Computed values

With HSE06-D3(BJ)//r2SCAN+rVV10 with a CCSD(T) cluster correction, we obtain for the etch step (*NH)SiF2(CH3) + HF(g) → *NH2 + SiF3(CH3)(g) (HF breaking the last Si-N back bond) on (101) surface of α-cristobalite SiO2 with a single-silanol density of 4.9 nm⁻² (computational cell spanning 1.63 nm² in the surface plane) (remark: not checked against measurements) an adsorption energy before reaction (negative if bound) of -0.40 eV, a reaction energy (from the separated reactants to the separated products) of -0.48 eV, a reaction energy (from the separated reactants to the adsorbed products, before desorption) of -0.97 eV and a desorption energy of the gaseous product of 0.49 eV.

With r2SCAN with semicore states, we obtain for an In atom (bonded to 6 O at 2.14 to 2.32 Å) in amorphous indium-gallium oxide (3:1 In:Ga) (defect-free, melt-quenched sample 6) (remark: such values missed their lab check, which had only other elements; a learned potential made the glass) a quadrupole coupling C_Q of ¹¹⁵In of 140 MHz.

Calculations on an O atom (in CH3O; bonded to C, and to 3 Ta of the surface) of reacted MeOH (split into CH3O (on Ta) and H (on Ta)) on bare θ-TaN(0001), ending in Ta (coverage 1.12 per nm²) with r2SCAN ΔSCF on r2SCAN+rVV10 geometries (remark: its lab check passed, but had no case like this; the surface is metastable, as it has a lower form; other products may be lower) yield a core-level O 1s binding energy (from the Fermi level, calibrated to one measured line) of 532.62 eV.

With transition-state theory on HSE06-D3(BJ)//r2SCAN+rVV10, we obtain for the reaction N2H4 → NHNH2* + H* (dissociative adsorption) on clean GaAs(110) (cell cross-section 1.35 nm² parallel to the surface) (remark: r2SCAN+rVV10 missed its lab check on barriers) a log10 of the rate of crossing the barrier in s⁻¹ (from the gas at 1 Torr, per free site, 400 °C) of -2.3, a log10 of the rate constant of crossing the barrier in s⁻¹ (from the adsorbed state, 100 °C) of -11.7, a log10 of the rate constant of crossing the barrier in s⁻¹ (from the adsorbed state, 200 °C) of -6.7, a log10 of the rate constant of crossing the barrier in s⁻¹ (from the adsorbed state, 300 °C) of -3.5 and a log10 of the rate constant of crossing the barrier in s⁻¹ (from the adsorbed state, 400 °C) of -1.2.

Calculations on CH3OH(a) → CH2OH(a) + H(a) on the Ru(0001) surface with a preadsorbed chlorine density of 5.9 atoms/nm² (1.02 nm² of surface per periodic cell) with optB88-vdW//rev-vdW-DF2 (remark: the same calculation in rev-vdW-DF2 missed its lab check on clean surfaces' barriers; any barrier to entering the layer is left out) yield an energy of the transition state relative to the gas-phase reactant of -0.01 eV.

Calculations on the band of the Si-Cl stretch of Cl bonded to Si (one mode per cell) at the reacting site after the step Si-H* + HfCl4 → Si-Cl* + HfHCl3 on H-terminated Si(100)-(2×1) (one H per dimer atom) (cell covering 1.2 square nanometres) with r2SCAN+rVV10 (remark: the product may have lower forms) yield a mean length of the stretching bonds of 2.083 Å and a Cartesian force constant between the bond's two atoms (along the bond) of 13.2 eV/Å².

With PBEsol on HSE06 geometries, we obtain for the Ti-H pair (Ti_Hf–H_i) in HfZrO4 (Pc, No. 7) (polar orthorhombic phase, Hf and Zr in alternate (001) planes, charge -2, spin 1/2, about C1 symmetry, nucleus: O with 1 Ti at 2.05 Å, 2 Zr at 2.06 to 2.09 Å and 1 H at 2.32 Å, 2.05 Å from the atom with the most spin) an isotropic ¹⁷O hyperfine coupling a of 2.88 MHz, an axial ¹⁷O hyperfine coupling b (A∥ = a + 2b) of -0.96 MHz, a quadrupole coupling eQVzz/h of ¹⁷O of 1.13 MHz and a net spin on the atom (in its Voronoi cell) of -0.003 electrons.

With PBEsol on r2SCAN geometries, we obtain for In diffusion by exchange with a vacancy in RuTi (Pm-3m, No. 221) (substituting for Ru, as a complex with a vacant Ru site) (remark: not checked against measurements; a structure wasn't relaxed in its final electronic state) a solute-vacancy binding energy (positive if they attract) of 0.08 eV.

With GGA-PBEsol, we obtain for the band of the symmetric C-H stretch of CH3 bonded to Si (the lower in wavenumber of 2 such; one mode per cell) at the reacting site after the step SiMe3Cl → SiMe3* + Cl* on m-HfO2(-111) surface without adsorbates (cell covering 1.3 square nanometres) (remark: such values missed their lab check in r2SCAN+rVV10; the product may have lower forms) a harmonic wavenumber of 2894 cm-1.

With HSEsol, we obtain for the Ta-Y pair (Ta_Zr–Y_Zr) in m-ZrO2 (lowest-energy configuration for each charge state) (remark: its two charges lie on unlike sites or axes; not checked against measurements) a transition level above valence band (0/-1) of 4.82 eV, a pressure coefficient of the transition level's height above the valence band (0/-1) of 21 meV/GPa and a pressure coefficient of the transition level's depth below the conduction band (0/-1) of -14 meV/GPa.

With r2SCAN meta-GGA, we obtain for O interstitial near the amorphous SiO2/amorphous InGaZnO4 interface (4.7 Å inside amorphous InGaZnO4 from interface 1, coordinated by 1 In, 1 O and 1 Zn in the +2 charge state and by 1 Ga, 1 In and 1 Zn in the -2 state) (remark: one site in one model; not converged with the cell's size; its depth differs with its charge; the same calculation in HSE06 missed its lab check) an effective correlation energy U (charge +1) of 0.17 eV and an effective correlation energy U (charge 0) of 1.03 eV.

Calculations on the Si-C bond-breaking step in the aqueous etch of Si(OSiH3)2(OH)-CH3 (low-k organosilicate glass cluster model) by two HF (associative reaction path, 1 M etchant as a preformed complex, 3 added explicit waters) with PBE0-D3(BJ)/SMD//B3LYP-D4 (remark: this method missed its lab check) yield a Gibbs energy of the reactant complex relative to the separated reactants (25 °C) of 26.2 kJ/mol, a Gibbs energy of the first transition state relative to the separated reactants (Si-F forms and H transfer, 25 °C) of 78.5 kJ/mol, a Gibbs energy of the intermediate relative to the separated reactants (adduct, 25 °C) of 62.6 kJ/mol, a Gibbs energy of the second transition state relative to the separated reactants (Si-C breaks and 2 H transfers, 25 °C) of 173.8 kJ/mol and a Gibbs energy of the product complex relative to the separated reactants (25 °C) of -68.3 kJ/mol.

With harmonic transition-state theory on optB88-vdW//rev-vdW-DF2, we obtain for *AlH(CH3)Cl → *AlHCl + *CH3 on the Al-terminated (10-11) facet of Ni2Al3 (remark: the same calculation in rev-vdW-DF2 missed its lab check on barriers) a log10 of the forward rate constant in s⁻¹ (200 °C) of 3.7, a log10 of the forward rate constant in s⁻¹ (300 °C) of 5.2, a log10 of the forward rate constant in s⁻¹ (400 °C) of 6.3, a log10 of the backward rate constant in s⁻¹ (300 °C, per site at unit coverages) of 5.7 and a log10 of the reaction probability per collision from the gas (300 °C) of 0.0.

Calculations on the reaction Zr(N(CH3)2)3(Cp)* → Zr(cyclo[CCHCHCHCH])(N(CH3)2)3* + H* on Al-terminated D023-ZrAl3(110) with r2SCAN+rVV10//rev-vdW-DF2 (remark: the same calculation in rev-vdW-DF2 missed its lab check) yield an activation barrier from the adsorbed reactant of 1.18 eV and an energy of the transition state relative to the gas-phase reactant of -0.66 eV.

Calculations on O-precovered Ir(211) (9.1 × 10¹⁴ O cm⁻²): O2* → 2 O* (1.09 nm² of surface per periodic cell) with harmonic transition-state theory on optB88-vdW//rev-vdW-DF2 (remark: the same calculation in rev-vdW-DF2 missed its lab check on clean surfaces' barriers; the layer rearranges into a higher form than its reference, and a lower one may exist; the layer has a lower arrangement that the search missed; the search may have missed a lower arrangement of the layer) yield a log10 of the forward rate constant in s⁻¹ (200 °C) of 11.2, a log10 of the forward rate constant in s⁻¹ (300 °C) of 11.5, a log10 of the forward rate constant in s⁻¹ (400 °C) of 11.7 and a log10 of the backward rate constant in s⁻¹ (300 °C, per site at unit coverages) of 0.1.

Calculations on Gd- and F-doped o-HfO2 (Pca2₁), Gd on 6.25% of cation sites and F on 3.12% of anion sites (zero pressure, single Hf30Gd2O62F2 SQS realization, lowest switching path found with all atoms free to move independently, 32 f.u.) with r2SCAN+rVV10 (remark: not checked against measurements) yield a switching barrier of 56.2 meV per formula unit.

Calculations on AlH3(N(CH3)3) adsorbed on Al-terminated Al3Ta(110) precovered with 7.2 Cl per nm² (1.4 nm² cell) with optB88-vdW//rev-vdW-DF2 (remark: the same calculation in rev-vdW-DF2 missed its lab check on clean surfaces; the surface itself rearranges; an adsorbed state may be short-lived; the layer has a lower arrangement that the search missed; may include a further rebuilding of the surface) yield an adsorption energy (negative if bound) of -1.61 eV.

With optB86b-vdW on r2SCAN geometries, we obtain for Ca diffusion by exchange with a vacancy in Nb2N (P-31m, No. 162) (substituting for Nb, as a complex with a vacant Nb site) (remark: not checked against measurements) a solute-vacancy binding energy (positive if they attract) of 0.32 eV.

Calculations on the reaction CH3* + H* → CH4(g) (recombinative desorption) at two bonded surface atoms (Al-CH3 and As-H) on otherwise bare GaAs(110) (cell cross-section 1.35 nm² parallel to the surface) with r2SCAN+rVV10 (remark: not checked against measurements) yield a reaction energy (to the separated products) of 0.12 eV, a reaction energy (to the adsorbed products, before desorption) of -0.07 eV and a desorption energy of the gaseous product of 0.20 eV.

Calculations on a lone Ni adatom on the H-terminated 4H-SiC(0001) surface, one H per top-layer Si with transition-state theory on rev-vdW-DF2 with r2SCAN+rVV10's prefactor (remark: the same calculation in r2SCAN+rVV10 missed its lab check on barriers) yield a rate per path of hopping in the easiest direction (25 °C) of 780000 s⁻¹, a rate per path of hopping in the easiest direction (100 °C) of 1.8e+07 s⁻¹, a rate per path of hopping in the easiest direction (250 °C) of 6.8e+08 s⁻¹ and a rate per path of hopping in the easiest direction (400 °C) of 5e+09 s⁻¹.

Calculations on the aqueous cleavage of the Ti-O bond of Ti(OH)3-OTi(OH)3 (a cluster model of TiO2) by oxalic acid (3 further explicit waters, etchant at 1 mol/L, a path on which the metal first binds the new group) with ωB97M-V/SMD//B3LYP-D4 (remark: this method missed its lab check; includes the metal's uptake of water; the metal may hold too few waters; forms with a further bridge, which can be much lower, were left out) yield an electronic energy of the reactant complex relative to the separated reactants of -106.3 kJ/mol, an electronic energy of the first transition state relative to the separated reactants (Ti-O forms) of -73.6 kJ/mol, an electronic energy of the first intermediate relative to the separated reactants (with the bond whole and a new group other than water on the metal) of -121.7 kJ/mol, an electronic energy of the second intermediate relative to the separated reactants (with the bond whole and a new group other than water on the metal) of -167.2 kJ/mol, an electronic energy of the third transition state relative to the separated reactants (Ti-O breaks) of -117.3 kJ/mol and an electronic energy of the product complex relative to the separated reactants of -151.8 kJ/mol.

With PBE0-D3(BJ)//ωB97X-D3(BJ), we obtain for CoH(PF3)3 + H2 → CoH3(PF3)3 (gas phase, oxidative addition) (remark: the same calculation in ωB97M-V missed its lab check on transition metals' reaction enthalpies) a reaction enthalpy at 298 K of -78.9 kJ/mol.

With r2SCAN ΔSCF on r2SCAN+rVV10 geometries, we obtain for a Si atom (bonded to H and 3 Cl, and to O of the surface) of intact adsorbed SiHCl3 on clean MgO(100) (coverage 0.71 × 10¹⁴ cm⁻²) (remark: its lab check passed, but had no case like this; a bond of the surface opens) a core-level Si 2p3/2 binding energy (from the vacuum level of the adsorbate-free surface, calibrated to one measured line) of 107.13 eV.

Calculations on the ligand transfer Cl* + H(Me2amd) → Me2amd* + HCl (Me2amd = N,N'-dimethylacetamidinate), which hands Me2amd to a top Co atom (originally bonded to 5 Cl) on CoCl2(10-14) (1.49 nm² cell) with r2SCAN+rVV10 (remark: the product has a lower form) yield a length of the new N-Co bond in the product of 1.97 Å.

With PBEsol on r2SCAN geometries, we obtain for Ge on Mo's site in MoP (P-6m2) (rich limits set by the pure elements or spontaneous vacancies, ignoring other compounds) (remark: not checked against measurements) a solution energy (Mo-rich, Ge from bulk Ge) of 3.97 eV and a solution energy (P-rich, Ge from bulk Ge) of 2.44 eV.

With RPBE at r2SCAN's lattice, we obtain for N on O's site next to Si on Zn's site in wurtzite ZnO (P63mc) (charge +1, Cs symmetry, local vibrational mode: the 2nd highest of 10) (remark: its lab check passed, but had no case like this) a harmonic wavenumber of 768 cm-1.

With HSE06 on r2SCAN+rVV10 geometries, we obtain for wurtzite AlN alloyed with Ca and Zr at 8.33% and 8.33% of the cation sites, respectively ((0001) film with εxx = εyy = -1% in the film plane, one Al40Ca4Zr4N48 SQS supercell, all dipoles reversed together via the layered hexagonal structure) (remark: not checked against measurements) a switching barrier of 426.7 meV per formula unit.

Calculations on (Zn, Nb) co-doped BaTiO3 perovskite (1 Zn and 2 Nb on Ti sites per 8 f.u.) (most stable configuration found, fully relaxed, monoclinic Cm, pseudocubic a ≤ b ≤ c) with PBEsol on r2SCAN+rVV10 geometries (remark: not checked against measurements) yield a mean Born effective charge of Ba along a of 2.79 e, a mean Born effective charge of Ba along b of 2.82 e, a mean Born effective charge of Ba along c of 2.82 e, a mean Born effective charge of Zn along a of 3.08 e, a mean Born effective charge of Zn along b of 3.04 e and a mean Born effective charge of Zn along c of 3.04 e.

With r2SCAN+rVV10//rev-vdW-DF2, we obtain for the reaction N2* → 2 N* on Al/Co-terminated CoAl(110) precovered with 5.5 Al(CH3) per nm² (0.91 nm² cell) (remark: not checked against measurements; the slab's lower magnetic state isn't used) a reaction energy (each species adsorbed separately) of -0.13 eV.

Calculations on the 6-cation-layer CeO2(111) slab (fluorite, Fm-3m) in vacuum (bare 1×2 supercell of 102 Å² with 1 Hf substituting for Ce, dopants at mid-film) with r2SCAN+rVV10 (remark: not checked against measurements) yield a mean change on doping in the bond vectors of cation layer 1 (counted from the surface, mean of both faces) of 0.01 Å, a mean change on doping in the bond vectors of cation layer 2 (counted from the surface, mean of both faces) of 0.01 Å and a mean change on doping in the bond vectors of cation layer 3 (counted from the surface, mean of both faces) of 0.04 Å.

With r2SCAN+rVV10, we obtain for the band of the symmetric C-H stretch of CH2 bonded to C and three Mo (one mode per cell) at the reacting site after the step ZnEt2 → ZnEt* + Et* on Mo(110) (clean) (cell covering 1.1 square nanometres) (remark: such values missed their lab check in r2SCAN+rVV10; the product may have lower forms) a harmonic wavenumber of 2656 cm-1 and a harmonic wavenumber with D in place of H of 1932 cm-1.

Calculations on SiMe3(NMe2) adsorbed on fluorinated α-Al2O3(1-102), with 8.2 terminal F and 8.2 bridging F per nm² (intact molecule, surface coverage 0.82 nm^-2) with HSE06-D3//r2SCAN+rVV10 (remark: not checked against measurements; the surface is metastable, as it has a lower form; a bond of the surface opens) yield an adsorption energy (negative if bound) of -2.24 eV.